First-principles data

r²SCAN+U gives CoVO4 in I-4 a volume of 19.7 Å³ per atom.
r2SCAN meta-GGA predicts that AgCaF4 in I4/mcm has a calculated least direct gap of 1.43 eV.
r2SCAN meta-GGA gives BaTa2O6 in P-31m, #162 an energy above competing phases of 16 meV/atom.
r²SCAN+rVV10 predicts that BaAl4Te7 in Pmn21, #31 has a magnetic moment of 0.00 μB per atom.
r²SCAN+rVV10 gives CoMnPN3 in Cc, #9 a density of 5.01 g/cm³, an energy above competing phases of 23 meV/atom and a cohesive energy of 4.90 eV/atom.
r2SCAN meta-GGA predicts that CuBeP in P4/nmm (no spin) has a calculated least direct gap of 1.10 eV.
r²SCAN+rVV10 gives Ni(SCN)2 in C2/m, #12 a magnetic moment of 0.00 μB per atom.
r2SCAN meta-GGA gives TiGeSi in Fdd2, #43 a magnetic moment of 0.00 μB per atom.
r2SCAN meta-GGA gives Ta6Ni8Os8Si7 in Fm-3m, #225 (spin-unpolarized) a formation energy of -0.35 eV per atom.
r²SCAN+rVV10 predicts that CsLiCl2 in P4/nmm has a density of 3.16 g/cm³, an energy above competing phases of 3 meV/atom and a cohesive energy of 3.49 eV/atom.
r2SCAN meta-GGA predicts that CsAgSiAs2 in Cccm, #66 has a shear modulus of 12 GPa and a Young's modulus of 31 GPa.
HSE06 hybrid DFT predicts that Li3SbSe4 in P-43m has a volume of 32.5 Å³ per atom.
DFT (PBE) predicts that SrCu3Mn4O12 in Im-3 has a volume of 9.7 Å³ per atom.
r²SCAN+U predicts that CdMn4O5 in I4/m, #87 has a formation energy of -1.82 eV per atom.
r2SCAN meta-GGA predicts that CdSiN2 in Pna21, #33 has a density of 5.90 g/cm³, an energy above competing phases of 17 meV/atom and a cohesive energy of 4.56 eV/atom.
r²SCAN+rVV10 gives DyAl(BO3)2 in C2, #5 a formation energy of -3.12 eV per atom.
r²SCAN+rVV10 gives PdPtAg2Cd4 in P4mm, #99 a volume of 17.5 Å³ per atom.
r²SCAN+rVV10 gives TlSc2F7 in C2/m a volume of 16.3 Å³ per atom.
r²SCAN+U gives cadmium ferrite (CdFe2O4) a density of 5.75 g/cm³ and an energy above competing phases of 15 meV/atom. As measured, CdFe2O4 (Fd-3m) has a density of 5.76 g/cm³ (spinel, X-ray density).
r²SCAN+rVV10 gives Rb2ScSe2F in P-3m1, #164 a formation energy of -2.22 eV per atom.
G0W0@r²SCAN predicts that LiCuO in I4/mmm has a calculated excess of the least direct gap over the band gap by G0W0, before the exciton of 0.77 eV.
r2SCAN meta-GGA predicts that K4CuO4 in I-4 has a volume of 19.7 Å³ per atom.
r²SCAN+rVV10 gives Ge-fresnoite (Ba2TiGe2O8) in P4bm, #100 a formation energy of -2.74 eV per atom.
r²SCAN+rVV10 gives CsPb2I4Cl in I4/mcm, #140 a magnetic moment of 0.00 μB per atom.
r²SCAN+rVV10 predicts that CdAsBr2 in P-3m1, #164 has a formation energy of -0.74 eV per atom.
r2SCAN meta-GGA predicts that LaY3 in Pm-3m, #221 (spin-unpolarized) has a formation energy of 0.08 eV per atom.
r²SCAN+U predicts that FeVSiO4 in C2/c, #15 has a volume of 10.0 Å³ per atom.
r2SCAN meta-GGA predicts that MnNi4In in P4/mmm, #123 (remark: the magnetic order is undecided) has a magnetic moment of 0.14 μB per atom.
r²SCANh gives KYS2 in R-3m, #166 a calculated least direct gap of 4.10 eV, a density of 3.09 g/cm³ and an energy above competing phases of -212 meV/atom.
r2SCAN meta-GGA gives L21 Fe2NbGa a largest atomic moment of 2.21 μB, a magnetisation of 0.00 T, a size of the spin polarisation at Fermi level of 0.0 % and a lead of parallel spins over the best other order of -194 meV per magnetic atom.
r2SCAN meta-GGA gives Re2B3 in R3m a formation energy of -0.38 eV per atom.
HSE06 hybrid DFT predicts that chalcopyrite AgGaSe2 has a calculated least direct gap of 1.44 eV. Experimentally, it has a band gap of 1.82 eV (chalcopyrite).